Simulation summary

DFT (r2SCAN) gives a-Ga₂O₃ with interstitial H (remark: a learned potential made the glass; the activation energy is too high, to judge by measurements) a std. dev. over samples of the long-range hopping barrier from the deepest site, charge +1 of 0.19 eV.